Calculated properties

Ru (Fm3̄m), in tension along [100], other stresses relaxed; r²SCAN; distance between the Ru-Ru neighbours that the load stretches most (at 0% tensile strain) 2.676 Å; distance between the Ru-Ru neighbours that the load stretches most (at 1% tensile strain) 2.685 Å; distance between the Ru-Ru neighbours that the load stretches most (at 2.5% tensile strain) 2.699 Å; distance between the Ru-Ru neighbours that the load stretches most (at 5% tensile strain) 2.725 Å
RuAl (Pm3̄m), in shear on (123) along [-1-11], other stresses relaxed; r²SCAN (remark: past the first instability in r2SCAN); distance between the Ru-Ru neighbours that the load stretches most (at 21% shear strain) 3.348 Å; distance between the Ru-Ru neighbours that the load stretches most (at 24.5% shear strain) 3.412 Å; distance between the Ru-Ru neighbours that the load stretches most (at 26.2% shear strain) 3.448 Å; distance between the Ru-Ru neighbours that the load stretches most (at 28% shear strain) 3.489 Å